DFT results

Calculations on Gd substituting for Zr in ZrTiSe4 [P2/m] (1 in 4) with rVV10+SOC yield a density of states within about 0.4 eV of the Fermi energy of 0.244 states/eV per atom, a total spin moment per cell of 6.872 Bohr magnetons, a largest on-site spin moment of 6.706 Bohr magnetons and a maximum absolute m_orb over all atomic sites of 0.039 Bohr magnetons.